DFT results

Compound  Space group  Case  Theory  Remark  Result
In2SnSe  I-42d  -  DFT-PBEsol  without LO-TO splitting  top optical phonon 190 cm-1
Na2LaScSeS3  Pm  on the lattice of Na2YScSeS3  r²SCAN+SOC  -  calculated smallest direct gap 1.970 eV